Calculated properties

According to DFT (PBE), a neutral Sn interstitial in Sn2SeTe (R-3m) (28-atom cell, from the pure elements) has a formation energy of 2.34 eV.